DFT results

Crystal	Space group	Case	Method	Remark	Result
tetragonal Li₂MgPd₂	I4/mmm	(001)-oriented surface, sites: 2	RPA, on RPBE's structures	-	adsorption energy of H in the RPA -0.33 eV; adsorption energy of CO in the RPA -0.14 eV; adsorption energy of H less that of CO in the RPA -0.19 eV
orthorhombic Y₃FeO₆	Cmc2₁	(110)-oriented surface, sites: 1	RPA, on RPBE's structures	-	adsorption energy of H in the RPA 0.23 eV
hexagonal PrPtSb	P6₃mc	(0001)-oriented surface, sites: 1	RPA, on RPBE's structures	-	adsorption energy of H in the RPA -0.55 eV
tetragonal Pd₅Ag₆Sb	P4/mmm	(001)-oriented surface, sites: 2	RPA, on RPBE's structures	-	adsorption energy of H in the RPA 0.20 eV; adsorption energy of CO in the RPA -0.12 eV; adsorption energy of H less that of CO in the RPA 0.32 eV
orthorhombic Li₂Pd₂Be	Immm	(001)-oriented surface	RPA, on RPBE's structures	-	adsorption energy of H in the RPA 0.06 eV; adsorption energy of CO in the RPA -0.28 eV; adsorption energy of H less that of CO in the RPA 0.34 eV
tetragonal TiCuGe	I4/mmm	(112)-oriented surface, sites: 1	RPA, on RPBE's structures	-	adsorption energy of H in the RPA -0.38 eV
hexagonal BaPdZn	P6₃/mmc	(0001)-oriented surface, sites: 1	RPA, on RPBE's structures	relaxed again to a volume 12% larger than its try's	adsorption energy of H in the RPA -0.45 eV